{"compound": "ScPd2Si2", "space_group": "Cmc21", "method": "DFT (r2SCAN)", "atomic volume [Å³ per atom]": 16.0}
{"compound": "Ba2CdBi2", "space_group": "Ibam", "method": "r²SCAN+rVV10", "Cd–Bi nearest-neighbor distance [angstrom]": 2.99, "Ba–Cd nearest-neighbor distance [angstrom]": 3.48}
{"compound": "KBaBP2O8", "space_group": "Cc", "method": "DFT (r2SCAN)", "3p orbital population per P atom (occupied states)": 1.1, "occupied P 3p band center relative to the valence band maximum [eV]": -4.83, "2p orbital population per O atom (occupied states)": 5.1, "occupied O 2p band center relative to the valence band maximum [eV]": -2.53}
{"compound": "La4PTe3", "space_group": "Cmmm", "method": "r²SCAN+rVV10", "DOS at EF [per eV per atom]": 0.48}
{"compound": "Sc5Zn4In", "space_group": "P4/mmm", "method": "DFT (r2SCAN)", "remark": "metallic, and in good metals electrons carry most of the heat", "B/G ratio": 1.71, "longitudinal wave velocity [km s⁻¹]": 5.25, "speed of sound (transverse waves) [km s⁻¹]": 3.01, "average sound velocity [km s⁻¹]": 3.35, "Debye temperature (ΘD) [K]": 372, "minimum lattice thermal conductivity [W m⁻¹ K⁻¹]": 0.87}
{"compound": "YIr4Ge6", "space_group": "I-42m", "method": "DFT (r2SCAN)", "DOS at EF [per eV per atom]": 0.21}
{"compound": "ZrNiAl4", "space_group": "Cmcm", "method": "DFT (r2SCAN)", "4d orbital population per Zr atom (occupied states)": 3.2, "EF-referenced center of mass of the occupied Zr 4d partial DOS [eV]": -2.50, "3d orbital population per Ni atom (occupied states)": 8.9, "EF-referenced center of mass of the occupied Ni 3d partial DOS [eV]": -2.95, "3p orbital population per Al atom (occupied states)": 2.2, "EF-referenced center of mass of the occupied Al 3p partial DOS [eV]": -4.09}
{"compound": "KAgPuTe3", "space_group": "Cmcm", "method": "r²SCAN+rVV10", "effective mass of electrons along the crystallographic c axis [mₑ]": 4.0, "electron mass parallel to the a-axis [mₑ]": 4.2}
{"compound": "Zr2NiPt9", "space_group": "P4/mmm", "method": "DFT (r2SCAN)", "average atomic basin volume of zirconium from Bader analysis [Å3]": 11.3, "average atomic basin volume of nickel from Bader analysis [Å3]": 10.4, "average atomic basin volume of platinum from Bader analysis [Å3]": 17.2}
{"compound": "La2Co2Sn2C", "space_group": "C2/m", "method": "DFT (r2SCAN)", "calculated Eg (with SOC) [eV]": 0.00}
{"compound": "NbP2NCl12", "space_group": "C2/c", "method": "r²SCAN+rVV10", "hole eff. mass (7° from c) [mₑ]": 5.9, "hole effective mass at 7° from the a* axis [mₑ]": 35}
{"compound": "Ba6RhAgAu", "space_group": "P-31c", "method": "DFT (r2SCAN)", "silver electric field gradient (Vzz) [×10²¹ V/m²]": -0.14, "(Vxx − Vyy)/Vzz at the Ag site": 0.00}